At the rev-vdW-DF2 level, TiMo3S2Se4Te2 (space group #156) shows a mean atomic volume of 21.0 Å³/atom.

According to r²SCAN, Ba5As2OTe (space group #123) (constrained to the Ba5Sb2OTe lattice) has a stiffness matrix element C33 of 45.07 GPa, a stiffness matrix element C44 of 16.94 GPa, a Poisson's ratio from the Hill-averaged bulk and shear moduli of 0.217, a longitudinal wave velocity of the polycrystalline aggregate of 3.334 km/s, a vt (polycrystal) of 2.003 km/s and an elastic Debye temperature θD of 194.9 K.

According to HSE, titanium monosilicide (space group #198) (constrained to the MnSi lattice) has a density of states within about 0.2 eV of the Fermi energy of 0.534 states/eV per atom.

At the DFT-LDA level, Sc2BiS (space group #166) shows a formation energy of -1.40 eV atom⁻¹.

At the mTASK level, potassium cyanide (space group #9) (under 1.5 GPa) shows a median optical excitation energy of 14.46 eV.

At the r²SCAN level, KYSiSe2S2 (space group #4) shows a hole conductivity effective mass (directional harmonic mean) of 1.620 m₀.

At the r²SCAN level, PtCuGaCd (space group #216) shows a formation energy of -0.22 eV atom⁻¹.

At the r²SCAN level, Ga4Bi2SeS (space group #119) shows a formation energy of -0.13 eV atom⁻¹.

At the DFT-LDA level, Ga4Al3Sb4As3 (space group #44) shows a formation energy of -0.22 eV atom⁻¹.

At the r²SCAN level, Ti3TaTl2C2 (space group #156) shows a density ρ of 10.23 g/cm³, an average nearest-neighbor distance of 2.359 Å, an a of 3.160 Å, a lattice parameter c of 14.21 Å and an avg. NN distance at the Tl site (12 neighbors) of 3.098 Å.

According to SevenNet-l3i5 (machine-learned potential), La2FeRhO6 (space group #148) has a stiffness matrix element C44 of 57.77 GPa, a Poisson's ratio from the Hill-averaged bulk and shear moduli of 0.331, a longitudinal wave velocity of the polycrystalline aggregate of 5.648 km/s, a vt (polycrystal) of 2.838 km/s and an elastic Debye temperature θD of 408.0 K.

According to HSE06+BSE, scheelite-type zirconium germanate (strained +4.5% in shear between [100] and [001]) has a binding energy Eb of the lowest-energy direct exciton of 0.477 eV, a lowest bright exciton energy of 5.434 eV and a BSE refractive index at 589 nm of 2.187.

At the GGA-PBEsol level, AgGa6Sn (space group Amm2) shows a mean atomic volume of 18.7 Å³/atom.

At the GGA-PBEsol level, cadmium metaborate (space group #87) shows a hole conductivity effective mass (directional harmonic mean) of 1.523 m₀, a modulus of rigidity (Hill average) of 42.97 GPa, an aggregate Young's modulus Y (VRH) of 100.7 GPa, a stiffness matrix element C11 of 93.21 GPa and a stiffness matrix element C12 of -0.23 GPa.

At the SevenNet-0 (machine-learned potential) level, IrRu5 (space group Cmmm) shows a formation energy of -0.01 eV atom⁻¹.

At the DFT-LDA level, PtAuPb2 (space group #164) shows a density of states within about 0.2 eV of the Fermi energy of 0.457 states/eV per atom and an average Fermi velocity of 8.353 10⁵ m/s.